compound; symmetry; system; theory; result; expt.
rock-salt ZnO; Fm-3m; -1.5% uniaxial strain along [111]; r²SCAN; "minimum optical phonon frequency ω_min at the Γ point (imaginary modes negative) 243.3 cm⁻¹; one-third of the trace of the high-frequency dielectric tensor 4.752; static refractive index n(0) averaged over directions 2.180; linear birefringence (e-ray index minus o-ray index) -0.015"; "unstrained ZnO (hexagonal, P63mc): size of the birefringence = 0.016 (at 589 nm); unstrained ZnO (wurtzite, P63mc): electronic permittivity = 3.72 (low temperature), refractive index = 2.029 (300 K, one of two principal indices)"
HfZn2O4; C2/m; +0.5% (010) biaxial strain; MACE-MPA-0+D3(BJ) (machine-learned potential); "strain energy per atom 0.438 meV per atom; average in-plane stress (σ_xx + σ_yy)/2 (tensile > 0) 1.099 GPa"; -